Calculated properties

fivefold site of GaF₃(011̄2), reaction Ga* + 3 F* + 3 C2H6(g) → Ga vacancy + Ga(C2H5)3(g) + 3 HF(g) at a top Ga atom (originally bonded to 5 F), surface area of 2.01 nm² per cell / r²SCAN+rVV10 (remark: this method missed its lab check on which materials etch) / net reaction energy per atom removed: 7.96 eV